First-principles data

Calculations on O8PdSrV2 in P-3, no. 147 with r2SCAN+D3(BJ)-ATM yield an ε(0) of 15.
Calculations on BCNa in P63/mmc, no. 194 (+1.5% biaxial strain in the (0001) plane) with r2SCAN+D3(BJ)-ATM yield an ε(0) of 11.
Calculations on CuScCl4 in I-4 (on the lattice of CuInCl4) with DFT-r2SCAN yield an ε(0) of 5.
Calculations on CsInSe2 in C2/c with DFT-PBEsol yield an ε(0) of 10.
Calculations on Au2BaO2 in I41/amd, no. 141 with DFT-r2SCAN yield an ε(0) of 19.
With DFT-PBEsol, we obtain for CaO6PbSrZr in R3, no. 146 an ε(0) of 22.
With DFT-r2SCAN, we obtain for YAgSeS in P3m1 (1 + 1 superlattice) an ε(0) of 14.
Calculations on MgO5SiZr in Cc, no. 9 with DFT-r2SCAN yield an ε(0) of 12.
Calculations on cadmium metastannate in P21/m, no. 11 (-1.5% uniaxial strain along [010]) with DFT-PBEsol (remark: doubtful) yield an ε(0) of 10.
With DFT-PBEsol, we obtain for KNaSb2Zn2 in P-3m1, no. 164 (remark: doubtful) an ε(0) of 20.
With DFT-r2SCAN, we obtain for ordered Mg0.25Zn0.75Te in P-4m2, no. 115 an ε(0) of 10.
With DFT-PBEsol, we obtain for anticotunnite lithium sulphide (-1.5% biaxial strain in the (100) plane, other dimensions held) an ε(0) of 12.
With r2SCAN+D4, we obtain for B2O5SrZn in C2, no. 5 an ε(0) of 8.
Calculations on Li3Lu2ScTe6 in P-31m, no. 162 with DFT-PBEsol (remark: doubtful) yield an ε(0) of 21.
Calculations on ordered Mg0.5Hg0.5S in R-3m, no. 166 (+0.5% biaxial strain in the (0001) plane) with DFT-PBEsol yield an ε(0) of 9.
With DFT-r2SCAN, we obtain for BrF2K in C2/m, no. 12 an ε(0) of 5.
With DFT-r2SCAN, we obtain for O8Sc3Y in Cm, no. 8 (-1.6% biaxial strain in the (010) plane) an ε(0) of 13.
With DFT-PBEsol, we obtain for Mg4AsPN6 in Cm an ε(0) of 9.
Calculations on BaPb3Se6Sr2 in C2/m, no. 12 with DFT-PBEsol yield an ε(0) of 27.
Calculations on Sc2S3 in R-3 with DFT-PBEsol yield an ε(0) of 21.
With DFT-PBEsol, we obtain for AlAsBa2O6 in Fm-3m, no. 225 (remark: doubtful) an ε(0) of 25.
Calculations on HfPt4Sb4Ti2 in I-42m, no. 121 with DFT-PBEsol (remark: doubtful) yield an ε(0) of 22.
Calculations on Al2GaLu2N5 in I-4m2, no. 119 with DFT-r2SCAN yield an ε(0) of 10.
With DFT-PBEsol, we obtain for BaSr2Tl3S3Cl3 in Cm an ε(0) of 10.